Compound & Symmetry & System & Functional & Result \\
\hline
Ti$_2$HfSe$_6$ & No. 12 & -2.4% (001) biaxial strain, out-of-plane dimension fixed & v2-sregTM & density of states within about 0.2 eV of the Fermi level 0.155 states/eV per atom \\
H4CrO2Cl2 & C2/m & spins up-up-down & r2SCAN & magnetic moment 0.15 μB per atom \\
SrZrN2 & I-42d & at 6 GPa & r²SCAN-L & electron effective mass 0.74 electron masses \\
IrAgCuBr$_6$ & No. 146 & biaxially strained by +2.4% in the (0001) plane & PBEsol+DMFT & largest lasting moment of a d shell in the paramagnet 0.001 μB; largest instantaneous moment of a d shell 0.089 μB; mass enhancement of the quasiparticles 1.000 \\